First-principles data

Compound  Space group  System  Method  Remark  Result
ZnSe  Fm-3m  -  PBEsol+SOC  -  DOS near EF (about ±0.2 eV) 0.369 states/eV per atom; ⟨vF⟩ 4.589 10⁵ m/s
BeCu2GeS4  I-4, #82  -1.5% biaxial strain in the (001) plane  MGGAC  -  optical absorption threshold at 10 per micron 2.463 eV; reflectance (589 nm) 24.91 %; n at 589 nm 2.993; k at 589 nm 0.026; n at 193 nm 2.457; k at 193 nm 1.343
LiAgIn2Se4  I-4  -  MACE-MPA-0 (machine-learned potential)  -  bulk elastic modulus 34 GPa
Ga3NSb2  P3m1, #156  -  WC  -  DOS near EF (about ±0.4 eV) 0.220 states/eV per atom
ScSb5Te9  P3m1  -  rVV10  -  enthalpy of formation -0.29 eV atom⁻¹
CdHg4Se3Te2  Cm  -  AM05  -  mean atomic volume 30.7 Å^3/atom
CoNi7Si2Ge2  Pm, #6  +2% biaxial strain in the (010) plane  DFT (PBEsol)  -  mean atomic volume 11.2 Å^3/atom
NTe  Cmcm, #63  -  RPA@r2SCAN  -  enthalpy of formation 1.00 eV atom⁻¹
Mn2Ni2Al7  C2/m, #12  -  BEEF-vdW  doubtful: the cells may be in different spin or electronic states, so their differences needn't come from the stated change  DOS near EF (about ±0.4 eV) 0.489 states/eV per atom
Sc3Pb7  Cmmm, #65  -  r2SCAN meta-GGA  -  elastic Debye temperature θD 154.9 K
Na2MnF4  Fmmm, #69  -  DFT-LDA  -  maximum atom-resolved spin moment 4.019 μB
SrRu2S6  P-31m, #162  -  DFT (PBEsol)  -  lowest zone-center optical phonon frequency (negative if imaginary) -97.34 cm⁻¹; reflectance (589 nm) 42.20 %; n at 589 nm 3.448; k at 589 nm 2.020; n at 193 nm 1.962; k at 193 nm 1.514